[DFT-r2SCAN] a-InZnO (In:Zn = 5:1), In atom (bonded to 5 O; 3.78 Å from the defect) at an O vacancy holding one H (charge -1; as H on metal; the missing O was bonded to 4 In; nearest metals In at 1.7 Å, In at 2.4 Å, In at 2.4 Å, In at 2.8 Å and Zn at 3.4 Å) (remark: such values missed their lab check, which had only other elements; a learned potential made the glass; metals trap two of the electrons, and in HSE06 such forms are almost never as stable as charge +1): ¹¹⁵In C_Q = -328 MHz, η (EFG) = 0.39
[DFT-r2SCAN] In-Ga-Zn oxide (amorphous, 5:1:3 metal atomic ratio), In atom (bonded to 6 O; to 5 O without the defect; 2.70 Å from the defect) at interstitial H (charge -1; as a hydroxyl; nearest metals Zn at 2.4 Å, Zn at 2.5 Å, In at 2.7 Å, In at 3.0 Å and Zn at 3.1 Å) (remark: such values missed their lab check, which had only other elements; a learned potential made the glass; it may ionize in a larger cell; metals trap two of the electrons, and in HSE06 such forms are almost never as stable as charge +1): ¹¹⁵In C_Q = -110 MHz, η (EFG) = 0.72
[HSE06 on r2SCAN geometries] a-InZnO (In:Zn = 2:1), In atom (bonded to 5 O at 2.02 to 2.64 Å), defect-free quenched configuration #3 (remark: such values missed their lab check, which had only other elements; a learned potential made the glass): ¹¹⁵In C_Q = 412 MHz
[LAK on r2SCAN geometries] a-InGaO (In:Ga = 2:1), In atom (bonded to 6 O; 2.30 Å from the defect) at an O vacancy (charge +2; the missing O was bonded to 4 In; nearest metals In at 2.3 Å, In at 2.4 Å, In at 2.5 Å, In at 2.8 Å and In at 3.0 Å) (remark: such values missed their lab check, which had only other elements; a learned potential made the glass): ¹¹⁵In C_Q = 243 MHz
[DFT-r2SCAN] a-InGaO (In:Ga = 1:2), In atom (bonded to 5 O; 3.29 Å from the defect) at an O vacancy holding one H (charge +1; as H on metal; the missing O was bonded to 2 Ga; nearest metals Ga at 1.8 Å, Ga at 2.0 Å, Ga at 2.7 Å, In at 3.3 Å and In at 3.6 Å) (remark: such values missed their lab check, which had only other elements; a learned potential made the glass): ¹¹⁵In C_Q = 254 MHz, η (EFG) = 0.66